Computed values

crystal; method; remark; thermochemical threshold energy at 0 K [eV]
reaction AlOCl2(g) + e⁻ → AlCl2⁺(g) + O(g) + 2e⁻; ωB97M-V//ωB97X-D3(BJ); not checked against measurements; 12.38